{"formula": "zinc-blende BP", "sg": "F-43m", "case": "temperature: 300", "xc": "HSE", "lattice thermal conductivity in its best direction at 300 K by the Boltzmann equation in HSE06 [W/(m K)]": 554.73, "mean lattice thermal conductivity with one isotope of each element at 300 K by the Boltzmann equation in HSE06 [W/(m K)]": 627.86, "share of the heat-carrying phonons' scattering that is by four-phonon collisions at 300 K by the Boltzmann equation in HSE06 [%]": 2.1, "free path beyond which half of the heat is carried at 300 K by the Boltzmann equation in HSE06 [nm]": 700.6, "lattice thermal conductivity along a at 300 K by the Boltzmann equation in HSE06 [W/(m K)]": 554.73, "lattice thermal conductivity along b at 300 K by the Boltzmann equation in HSE06 [W/(m K)]": 554.73, "measured": "thermal conductivity = 4.6 W/(cm K) (zincblende)"}
{"formula": "La₂PbO", "sg": "R-3m, rhombohedral", "case": "temperature: 300", "xc": "HSE", "remark": "without scattering by electrons; metallic, and in good metals electrons carry most of the heat; the lattice part leaves out scattering by electrons, so may be too high", "lattice thermal conductivity in its best direction at 300 K by the Boltzmann equation in HSE06 [W/(m K)]": 2.62, "mean lattice thermal conductivity with one isotope of each element at 300 K by the Boltzmann equation in HSE06 [W/(m K)]": 2.60, "lattice thermal conductivity along a at 300 K by the Boltzmann equation in HSE06 [W/(m K)]": 2.58, "lattice thermal conductivity along b at 300 K by the Boltzmann equation in HSE06 [W/(m K)]": 2.58, "lattice thermal conductivity along c at 300 K by the Boltzmann equation in HSE06 [W/(m K)]": 2.62}
{"formula": "Mg₂AsN₃", "sg": "Cmc2₁, orthorhombic", "xc": "HSE", "lattice thermal conductivity in its best direction at 300 K by the Boltzmann equation in HSE06 [W/(m K)]": 50.95}
{"formula": "orthorhombic ZnSiN2", "sg": "Pna21", "case": "temperature: 300", "xc": "HSE", "lattice thermal conductivity in its best direction at 300 K by the Boltzmann equation in HSE06 [W/(m K)]": 61.07, "mean lattice thermal conductivity with one isotope of each element at 300 K by the Boltzmann equation in HSE06 [W/(m K)]": 56.67, "share of the heat-carrying phonons' scattering that is by four-phonon collisions at 300 K by the Boltzmann equation in HSE06 [%]": 3.4, "free path beyond which half of the heat is carried at 300 K by the Boltzmann equation in HSE06 [nm]": 693.7, "lattice thermal conductivity along a at 300 K by the Boltzmann equation in HSE06 [W/(m K)]": 51.24, "lattice thermal conductivity along b at 300 K by the Boltzmann equation in HSE06 [W/(m K)]": 52.09}
{"formula": "CuGeAsS", "sg": "R3m, rhombohedral", "case": "temperature: 300", "xc": "HSE", "lattice thermal conductivity in its best direction at 300 K by the Boltzmann equation in HSE06 [W/(m K)]": 12.99, "mean lattice thermal conductivity with one isotope of each element at 300 K by the Boltzmann equation in HSE06 [W/(m K)]": 11.97, "share of the heat-carrying phonons' scattering that is by four-phonon collisions at 300 K by the Boltzmann equation in HSE06 [%]": 15.1, "free path beyond which half of the heat is carried at 300 K by the Boltzmann equation in HSE06 [nm]": 154.9, "lattice thermal conductivity along a at 300 K by the Boltzmann equation in HSE06 [W/(m K)]": 12.99, "lattice thermal conductivity along b at 300 K by the Boltzmann equation in HSE06 [W/(m K)]": 12.99}
{"formula": "Ba₂SrY₂Cu₂PtO₁₀", "sg": "C2/m, monoclinic", "case": "temperature: 300", "xc": "HSE", "remark": "without scattering by spins", "lattice thermal conductivity in its best direction at 300 K by the Boltzmann equation in HSE06 [W/(m K)]": 3.62, "mean lattice thermal conductivity with one isotope of each element at 300 K by the Boltzmann equation in HSE06 [W/(m K)]": 3.19, "lattice thermal conductivity along a at 300 K by the Boltzmann equation in HSE06 [W/(m K)]": 2.95, "lattice thermal conductivity along b at 300 K by the Boltzmann equation in HSE06 [W/(m K)]": 3.62, "lattice thermal conductivity along c at 300 K by the Boltzmann equation in HSE06 [W/(m K)]": 3.25}
{"formula": "Cu2MgSiSe2S2", "sg": "C2", "xc": "HSE", "lattice thermal conductivity in its best direction at 300 K by the Boltzmann equation in HSE06 [W/(m K)]": 4.49}
{"formula": "La₃Au₃Bi₄", "sg": "I-43d, cubic", "xc": "HSE", "lattice thermal conductivity in its best direction at 300 K by the Boltzmann equation in HSE06 [W/(m K)]": 1.57}
{"formula": "schafarzikite-type MgSb₂O₄", "xc": "HSE", "lattice thermal conductivity in its best direction at 300 K by the Boltzmann equation in HSE06 [W/(m K)]": 5.84}
{"formula": "ilmenite CdSnO3", "sg": "R-3", "xc": "HSE", "lattice thermal conductivity in its best direction at 300 K by the Boltzmann equation in HSE06 [W/(m K)]": 8.21, "rise in the lattice thermal conductivity in HSE06 at 300 K with one isotope of each element [%]": 1.3}
{"formula": "Cu₂CoSiO₅", "sg": "C2/m, monoclinic", "case": "temperature: 300", "xc": "HSE", "remark": "without scattering by spins", "lattice thermal conductivity in its best direction at 300 K by the Boltzmann equation in HSE06 [W/(m K)]": 4.29, "mean lattice thermal conductivity with one isotope of each element at 300 K by the Boltzmann equation in HSE06 [W/(m K)]": 2.92, "lattice thermal conductivity along a at 300 K by the Boltzmann equation in HSE06 [W/(m K)]": 2.86, "lattice thermal conductivity along b at 300 K by the Boltzmann equation in HSE06 [W/(m K)]": 2.77, "lattice thermal conductivity along c at 300 K by the Boltzmann equation in HSE06 [W/(m K)]": 4.13}
{"formula": "Cd₄ZnO₅", "sg": "Cmc2₁, orthorhombic", "case": "temperature: 300", "xc": "HSE", "lattice thermal conductivity in its best direction at 300 K by the Boltzmann equation in HSE06 [W/(m K)]": 11.19, "mean lattice thermal conductivity with one isotope of each element at 300 K by the Boltzmann equation in HSE06 [W/(m K)]": 8.39, "share of the heat-carrying phonons' scattering that is by four-phonon collisions at 300 K by the Boltzmann equation in HSE06 [%]": 13.3, "free path beyond which half of the heat is carried at 300 K by the Boltzmann equation in HSE06 [nm]": 37.8, "lattice thermal conductivity along a at 300 K by the Boltzmann equation in HSE06 [W/(m K)]": 5.52, "lattice thermal conductivity along b at 300 K by the Boltzmann equation in HSE06 [W/(m K)]": 7.77}
{"formula": "NbVO₅", "sg": "P4/n, tetragonal", "case": "temperature: 300", "xc": "HSE", "lattice thermal conductivity in its best direction at 300 K by the Boltzmann equation in HSE06 [W/(m K)]": 6.51, "mean lattice thermal conductivity with one isotope of each element at 300 K by the Boltzmann equation in HSE06 [W/(m K)]": 5.24, "share of the heat-carrying phonons' scattering that is by four-phonon collisions at 300 K by the Boltzmann equation in HSE06 [%]": 13.7, "free path beyond which half of the heat is carried at 300 K by the Boltzmann equation in HSE06 [nm]": 20.5, "lattice thermal conductivity along a at 300 K by the Boltzmann equation in HSE06 [W/(m K)]": 6.51, "lattice thermal conductivity along b at 300 K by the Boltzmann equation in HSE06 [W/(m K)]": 6.51}
{"formula": "AlSiP", "sg": "R3m, rhombohedral", "xc": "HSE", "lattice thermal conductivity in its best direction at 300 K by the Boltzmann equation in HSE06 [W/(m K)]": 89.19}
{"formula": "Cu₂Ga₂Se₃S", "sg": "C2, monoclinic", "case": "temperature: 300", "xc": "HSE", "lattice thermal conductivity in its best direction at 300 K by the Boltzmann equation in HSE06 [W/(m K)]": 6.49, "mean lattice thermal conductivity with one isotope of each element at 300 K by the Boltzmann equation in HSE06 [W/(m K)]": 6.04, "share of the heat-carrying phonons' scattering that is by four-phonon collisions at 300 K by the Boltzmann equation in HSE06 [%]": 13.0, "free path beyond which half of the heat is carried at 300 K by the Boltzmann equation in HSE06 [nm]": 148.8, "lattice thermal conductivity along a at 300 K by the Boltzmann equation in HSE06 [W/(m K)]": 6.42, "lattice thermal conductivity along b at 300 K by the Boltzmann equation in HSE06 [W/(m K)]": 5.81}
{"formula": "SrCa₃O₄", "sg": "Pm-3m, cubic", "xc": "HSE", "lattice thermal conductivity in its best direction at 300 K by the Boltzmann equation in HSE06 [W/(m K)]": 10.50}
{"formula": "ZrGe₂O₆", "sg": "P4₂/mnm, tetragonal", "case": "temperature: 300", "xc": "HSE", "lattice thermal conductivity in its best direction at 300 K by the Boltzmann equation in HSE06 [W/(m K)]": 12.42, "mean lattice thermal conductivity with one isotope of each element at 300 K by the Boltzmann equation in HSE06 [W/(m K)]": 11.16, "share of the heat-carrying phonons' scattering that is by four-phonon collisions at 300 K by the Boltzmann equation in HSE06 [%]": 3.3, "free path beyond which half of the heat is carried at 300 K by the Boltzmann equation in HSE06 [nm]": 18.2, "lattice thermal conductivity along a at 300 K by the Boltzmann equation in HSE06 [W/(m K)]": 10.20, "lattice thermal conductivity along b at 300 K by the Boltzmann equation in HSE06 [W/(m K)]": 10.20}
{"formula": "Ca₄MnO₅", "sg": "C2/m, monoclinic", "case": "temperature: 300", "xc": "HSE", "remark": "without scattering by spins", "lattice thermal conductivity in its best direction at 300 K by the Boltzmann equation in HSE06 [W/(m K)]": 5.45, "mean lattice thermal conductivity with one isotope of each element at 300 K by the Boltzmann equation in HSE06 [W/(m K)]": 4.62, "lattice thermal conductivity along a at 300 K by the Boltzmann equation in HSE06 [W/(m K)]": 4.53, "lattice thermal conductivity along b at 300 K by the Boltzmann equation in HSE06 [W/(m K)]": 5.45, "lattice thermal conductivity along c at 300 K by the Boltzmann equation in HSE06 [W/(m K)]": 4.30}
{"formula": "α-Zn2V2O7", "sg": "C2/c", "xc": "HSE", "lattice thermal conductivity in its best direction at 300 K by the Boltzmann equation in HSE06 [W/(m K)]": 3.31}
{"formula": "CuRhSnS4", "sg": "P4122", "case": "temperature: 300", "xc": "HSE", "lattice thermal conductivity in its best direction at 300 K by the Boltzmann equation in HSE06 [W/(m K)]": 6.24, "mean lattice thermal conductivity with one isotope of each element at 300 K by the Boltzmann equation in HSE06 [W/(m K)]": 6.07, "share of the heat-carrying phonons' scattering that is by four-phonon collisions at 300 K by the Boltzmann equation in HSE06 [%]": 6.7, "free path beyond which half of the heat is carried at 300 K by the Boltzmann equation in HSE06 [nm]": 111.1, "lattice thermal conductivity along a at 300 K by the Boltzmann equation in HSE06 [W/(m K)]": 5.91, "lattice thermal conductivity along b at 300 K by the Boltzmann equation in HSE06 [W/(m K)]": 5.91}
{"formula": "LuMoO4", "sg": "P-1", "case": "temperature: 300", "xc": "HSE", "lattice thermal conductivity in its best direction at 300 K by the Boltzmann equation in HSE06 [W/(m K)]": 8.52, "mean lattice thermal conductivity with one isotope of each element at 300 K by the Boltzmann equation in HSE06 [W/(m K)]": 6.92, "share of the heat-carrying phonons' scattering that is by four-phonon collisions at 300 K by the Boltzmann equation in HSE06 [%]": 3.6, "free path beyond which half of the heat is carried at 300 K by the Boltzmann equation in HSE06 [nm]": 38.6, "lattice thermal conductivity along a at 300 K by the Boltzmann equation in HSE06 [W/(m K)]": 7.50, "lattice thermal conductivity along b at 300 K by the Boltzmann equation in HSE06 [W/(m K)]": 7.05}
{"formula": "Y₃AuO", "sg": "Pnma, orthorhombic", "case": "temperature: 300", "xc": "HSE", "remark": "without scattering by electrons; metallic, and in good metals electrons carry most of the heat; the lattice part leaves out scattering by electrons, so may be too high", "lattice thermal conductivity in its best direction at 300 K by the Boltzmann equation in HSE06 [W/(m K)]": 3.31, "mean lattice thermal conductivity with one isotope of each element at 300 K by the Boltzmann equation in HSE06 [W/(m K)]": 2.98, "lattice thermal conductivity along a at 300 K by the Boltzmann equation in HSE06 [W/(m K)]": 3.31, "lattice thermal conductivity along b at 300 K by the Boltzmann equation in HSE06 [W/(m K)]": 2.65, "lattice thermal conductivity along c at 300 K by the Boltzmann equation in HSE06 [W/(m K)]": 2.98}
{"formula": "Ca₂ZnAsN", "sg": "P2₁/m, monoclinic", "xc": "HSE", "lattice thermal conductivity in its best direction at 300 K by the Boltzmann equation in HSE06 [W/(m K)]": 4.81, "share of the lattice thermal conductivity in HSE06 at 300 K that is left in grains of 50 nm [%]": 55.6}
{"formula": "CaHgO2", "sg": "R-3m", "case": "temperature: 300", "xc": "HSE", "lattice thermal conductivity in its best direction at 300 K by the Boltzmann equation in HSE06 [W/(m K)]": 18.42, "mean lattice thermal conductivity with one isotope of each element at 300 K by the Boltzmann equation in HSE06 [W/(m K)]": 14.10, "share of the heat-carrying phonons' scattering that is by four-phonon collisions at 300 K by the Boltzmann equation in HSE06 [%]": 5.8, "free path beyond which half of the heat is carried at 300 K by the Boltzmann equation in HSE06 [nm]": 49.8, "lattice thermal conductivity along a at 300 K by the Boltzmann equation in HSE06 [W/(m K)]": 11.66, "lattice thermal conductivity along b at 300 K by the Boltzmann equation in HSE06 [W/(m K)]": 11.66}